When WMn2B4 in Immm, orthorhombic is calculated with r2SCAN meta-GGA, the enthalpy of formation is -0.4 eV atom⁻¹.
When Co5Pd in P-62m, hexagonal is calculated with r2SCAN meta-GGA, the enthalpy of formation is 0.1 eV atom⁻¹.